{"compound": "spinel Cr2MgO4", "system": "gap: HSE06, wavelength: 589, thickness: 500", "method": "an independent-particle absorption spectrum (r2SCAN+U, shifted to HSE06's gap)", "Abbe number (ν_d)": 35.7}
{"compound": "KLiSi2O5", "space_group": "P21", "system": "gap: HSE06, wavelength: 589, thickness: 500", "method": "an independent-particle absorption spectrum (r2SCAN, shifted to HSE06's gap)", "Abbe number (ν_d)": 77.8}
{"compound": "Ra3Dy4O9", "space_group": "R32", "system": "gap: HSE06, wavelength: 589, thickness: 500", "method": "an independent-particle absorption spectrum (PBE, shifted to HSE06's gap)", "Abbe number (ν_d)": 34.9}
{"compound": "ordered RbAcSe0.5S1.5", "space_group": "#6", "system": "gap: G0W0, wavelength: 589, thickness: 500", "method": "an independent-particle absorption spectrum (r2SCAN+rVV10, shifted to G0W0's gap)", "Abbe number (ν_d)": 23.1}
{"compound": "RhNaO2", "space_group": "#227", "system": "gap: G0W0, wavelength: 589, thickness: 500", "method": "an independent-particle absorption spectrum (r2SCAN, shifted to G0W0's gap)", "Abbe number (ν_d)": 11.6}